Computed values

crystal, space group, case, observed, method, theoretical smallest direct gap [eV]
rhombohedral barium titanium oxide, "R3m, no. 160", uniaxially strained by +1.6% along [0001], "unstrained BaTiO3 (tetragonal, P4mm): smallest direct gap = 3.05 eV (single crystal, 298 K, from k^2 extrapolation, optical absorption edge)", r²SCANh, 4.020
Pb2ZrTiO6, Pmm2, -, -, HSE, 3.698
YKO2, "P63/mmc, no. 194", at 1.5 GPa, -, GGA-PBEsol, 1.343
aluminum orthophosphate, "I-4, no. 82", -, -, GLLB-SC, 10.27